When C_N-C_N in w-AlN (charge +1, spin 1/2, about Cs symmetry, nucleus: Al with 4 N at 1.88 to 1.90 Å, 4.92 Å from the atom with the most spin, mean of 2 alike) is calculated with PBEsol on HSE06 geometries (remark: this charge is never the stable one), the quadrupole coupling eQVzz/h of ²⁷Al is 1.64 MHz and the net spin on the atom (in its Voronoi cell) is 0.003 electrons.

When a freestanding Hf0.5Zr0.5O2 membrane with (100) faces and 6 cation layers, derived from the polar oIII polymorph (Pca2_1) (polar axis c, Hf and Zr in alternate planes, 1×2 cell, bare, doped with 1 Ta for Hf and 1 N for O per 51 Å² cell, dopants in the second cation layer at the face with the lower vacuum level before doping) is calculated with r²SCAN+rVV10 (remark: this method missed its lab check; the doped film is only metastable; the doped film is only metastable with the dopants in the middle), the segregation energy from the film's middle (negative if favorable) is -0.153 eV per Ta.

We ran LAK on r²SCAN geometries on a Ga atom (bonded to 5 O; 3.87 Å from the defect) at an O vacancy holding one H (charge +1; as H on metal; the missing O was bonded to 1 In and 2 Ga; nearest metals Ga at 1.7 Å, Ga at 1.8 Å, In at 2.6 Å, Ga at 3.3 Å and In at 3.7 Å) in amorphous In-Ga-O with In:Ga = 1:5 (remark: such values missed their lab check; a learned potential made the glass) and found that its quadrupole coupling C_Q of ⁷¹Ga is 15.0 MHz.

When a Zn atom (bonded to 4 O; 3.97 Å from the defect) at an O vacancy (charge 0; the missing O was bonded to 3 Ga; nearest metals Ga at 1.5 Å, Ga at 1.6 Å, Ga at 2.1 Å, Ga at 3.6 Å and Ga at 3.7 Å) in amorphous Ga-Zn oxide (Ga:Zn = 5:1) is calculated with r2SCAN (remark: such values missed their lab check; a learned potential made the glass), the quadrupole coupling C_Q of ⁶⁷Zn is 26.9 MHz and the field-gradient asymmetry η is 0.12.

When O-doped BP (F-43m, 6.7×10²⁰ cm⁻³, 1.56% of P sites substituted) (periodic array of neutral dopants, at the undoped r2SCAN lattice, site symmetry 3m, no spin-orbit coupling) is calculated with LAK on r²SCAN geometries (remark: not checked against measurements), the share of the conduction band edge on O is 1.9 % and the spin splitting of the conduction band edge (minority minus majority) is -0.106 eV.

When Sb_Ge-Ga_Ge in rutile GeO2 (in its lowest form at each charge) is calculated with r2SCAN (remark: not checked against measurements), the lowest principal value of the elastic dipole (positive if it expands the crystal) (charge 0) is 10.9 eV, the middle principal value of the elastic dipole (positive if it expands the crystal) (charge 0) is 14.5 eV and the highest principal value of the elastic dipole (positive if it expands the crystal) (charge 0) is 18.1 eV.

When Ni at the Σ3 (111)[1-10] symmetric tilt grain boundary (coherent twin) in fcc Al (substituting for Al, 7.24 solute atoms per nm²) is calculated with r²SCAN + Landauer transport (remark: this method missed its lab check on pure metals' clean boundaries; the solute hardly binds there; the solute's site lies off the boundary plane; may not be converged), the specific resistance added to the clean boundary's is 0.324 fΩ m², the specific resistance is 0.460 fΩ m², the mean electron reflection probability is 39.1 % and the Landauer conductance per area is 0.8505 ×10¹⁵ S/m².

We ran r²SCAN+rVV10 + harmonic transition-state theory on rescaled rev-vdW-DF2 geometries and vibrations on inward diffusion of F at the Al-terminated (110) surface of the γ phase of TiAl (indices of the four-atom cell, the most weakly bound atom of an adsorbed layer of 4.4 F atoms/nm² (3 per cell), with the others left on the surface, from its most stable site on the surface to that up to 2.15 Å deep) (remark: not checked against measurements; the slab may have a lower magnetic state; the saddle leads to a state with another adatom moved) and found that its log10 of the rate constant in s⁻¹ (200 °C) is -14.8, its log10 of the rate constant in s⁻¹ (300 °C) is -10.0 and its log10 of the rate constant in s⁻¹ (400 °C) is -6.6.